DFT results

Formula; Symmetry; Case; Functional; Surface energy [J/m²]
Y2TeS2; #71; (103) slab; r2SCAN+rVV10; 0.63